{"formula": "CuAlP2Se6 monolayer with the CuInP2S6 prototype structure", "case": "uniform switching path, fixed lattice constants, at the barrier top", "xc": "r2SCAN+rVV10", "remark": "not checked against measurements", "length of the shortest Cu–Se bond at the 6-coordinated Cu site [angstrom]": 2.52, "max. Cu-Se distance (Cu CN = 6) [angstrom]": 2.94, "length of the shortest Al–Se bond at the 6-coordinated Al site [angstrom]": 2.58, "max. Al-Se distance (Al CN = 6) [angstrom]": 2.60}